r2SCAN+rVV10 predicts that the band of the Si-O stretch of OH bonded to Hf and Si (one mode per cell) at the reacting site after the step O-Hf(NEtMe)(OH)2* + H2O → O-Hf(OH)3* + HNEtMe (earlier: Hf(NEtMe)4 binds at O-H and loses NEtMe as HNEtMe, then H2O replaces the grafted group's NEtMe with OH, releasing HNEtMe (twice)) on α-cristobalite SiO2(101) slab bearing 4.9 single silanols (≡Si-OH) per square nanometer of surface (cell area 1.6 nm²) (remark: not checked against measurements; the product may have lower forms) has an infrared intensity (per cell, field normal to the surface) of 42 km/mol.